Calculated properties

When MgCd2Se3 (Cmc21, No. 36) is calculated with HSE06, the maximum first-shell Cd–neighbour separation r_max is 2.665 Å. When CdSn2I6 (C2/m, No. 12) (-0.5% strain applied along the [100] axis) is calculated with r2SCAN+rVV10, the maximum first-shell Cd–neighbour separation r_max is 3.035 Å and the average strain perpendicular to the loading direction is 0.166 %. We ran r2SCAN on CdHgSe2 (Cm, No. 8) ((001)-plane biaxial strain: +1.5%) and found that its maximum first-shell Cd–neighbour separation r_max is 2.674 Å and its strain perpendicular to the (001) plane is -1.907 %. We ran HSE06 on Cd2SnO4 (Pbam) (+1.2% biaxial strain in the (100) plane) and found that its maximum first-shell Cd–neighbour separation r_max is 2.508 Å and its strain perpendicular to the (100) plane is -0.979 %. When Mg2CdZnO4 (Cm, No. 8) ((001)-plane biaxial strain: +1%) is calculated with r2SCAN, the maximum first-shell Cd–neighbour separation r_max is 2.185 Å and the strain perpendicular to the (001) plane is -1.102 %. When Mg2ZnCdTe4 (Pm, No. 6) ((001)-plane biaxial strain: -1.2%) is calculated with r2SCAN, the maximum first-shell Cd–neighbour separation r_max is 2.824 Å and the strain perpendicular to the (001) plane is 1.148 %. When CdSiPBi (I212121) is calculated with r2SCAN, the maximum first-shell Cd–neighbour separation r_max is 2.849 Å. We ran r2SCAN on Be2Cd3STe4 (Imm2, No. 44) (P = 6 GPa) and found that its maximum first-shell Cd–neighbour separation r_max is 2.770 Å and its volume change is -9.489 %. We ran r2SCAN on Cd2Sn2P3Sb (C2, No. 5) ((010)-plane biaxial strain: +4.5%) and found that its maximum first-shell Cd–neighbour separation r_max is 2.829 Å and its strain perpendicular to the (010) plane is -5.225 %. We ran r2SCAN on CdHg4Se3Te2 (Imm2, No. 44) ((001)-plane biaxial strain: -0.8%) and found that its maximum first-shell Cd–neighbour separation r_max is 2.813 Å and its strain perpendicular to the (001) plane is 1.181 %. We ran HSE06 on CdBe3S3Se (Pmm2) and found that its maximum first-shell Cd–neighbour separation r_max is 2.504 Å. We ran r2SCAN on Mg2CdSc6In3 (C2/m, No. 12) ((100)-plane biaxial strain: -1.2%) and found that its maximum first-shell Cd–neighbour separation r_max is 3.267 Å and its strain perpendicular to the (100) plane is 0.893 %. We ran HSE06 on MgCdSn2P2As2 (P1, No. 1) (-1.5% strain applied along the [100] axis) and found that its maximum first-shell Cd–neighbour separation r_max is 2.666 Å and its average strain perpendicular to the loading direction is 0.544 %. We ran r2SCAN on CsAuCdSe2 (Cmme, No. 67) ((001)-plane biaxial strain: +1.5%) and found that its maximum first-shell Cd–neighbour separation r_max is 2.711 Å and its strain perpendicular to the (001) plane is -1.529 %. We ran r2SCAN on Mg2Cd3S5 (Imm2, No. 44) ((100)-plane biaxial strain: +2%) and found that its maximum first-shell Cd–neighbour separation r_max is 2.575 Å and its strain perpendicular to the (100) plane is -1.834 %. When Cd3HgSn4S4 (Cm, No. 8) (+1% strain applied along the [001] axis) is calculated with PBEsol, the maximum first-shell Cd–neighbour separation r_max is 3.465 Å and the average strain perpendicular to the loading direction is -0.346 %.